Simulation summary

r2SCAN+SOC gives TiPt2Al in Fm-3m, no. 225 an atomic volume of 15.2 Å^3/atom.

LAK gives Mn2SeTe in Pmmn, no. 59 (ε_biax = +3% in the (001) plane) (remark: not the ground state) a magnetic moment per atom of 2.50 Bohr magnetons per atom.

BLYP predicts that TaRh2B4 in Immm, no. 71 has an average DOS within approximately ±0.2 eV of the Fermi level of 0.253 states/eV per atom.

HSE predicts that Tl4Se5Te in I4/m, no. 87 (under 2 GPa pressure) has a theoretical energy band gap of 0.00 eV.

PET-OMat-S (machine-learned potential) predicts that LaIrH6 in R-3m has a compression modulus of 65 GPa.

SG4 predicts that Zr15Ru in Pm-3m, no. 221 has an average DOS within approximately ±0.4 eV of the Fermi level of 1.421 states/eV per atom.

TM gives Mg3Hg3Se5Te in P3m1 an atomic volume of 28.5 Å^3/atom.

PET-MAD-S 1.6+D3(BJ) (machine-learned potential) gives MgLa2Te4 in R-3m, no. 166 an atomic volume of 35.4 Å^3/atom.

PET-OMat-S (machine-learned potential) gives Co5AlSi4 in P4/mmm a compression modulus of 190 GPa.

rVV10 predicts that C10H8Br2F2N2Pd in P-1, no. 2 (under 0.5 GPa pressure) (remark: doubtful) has a directionally averaged hole effective mass (harmonic mean) of 2.736 m_e.

r2SCAN+rVV10 gives WZrS2Se2 in P3m1, no. 156 a length of lattice vector a of 3.521 angstrom, a lattice parameter c of 12.24 angstrom, a mass per unit volume of 6.282 g cm⁻³ and a nearest-neighbor distance averaged over all atoms of 2.555 angstrom.

HSE06+BSE gives tetrachlorosilane in I-43m, no. 217 (under 1.5 GPa pressure) a median energy of optical excitations of 9.784 eV.